Computed values

Within DD-RSH-CAM, a F interstitial in rhombohedral dibismuth triselenide is found to have a distance from the F atom to its nearest neighbour, Bi (charge +1) of 2.22 Å and a distance from the F atom to its nearest neighbour, Bi (charge -1) of 2.27 Å.